1. Ru(CO)2 adsorbed on Ru(0001) with a precoverage of 7.9 CO nm⁻², A = 1.02 nm²: rev-vdW-DF2 (remark: an adsorbed state may be short-lived) shortest bond from adsorbate Ru to surface Ru 2.46 angstrom, longest intra-adsorbate Ru-C bond length 1.91 angstrom, intramolecular C–O bond length of the adsorbed species 1.15 angstrom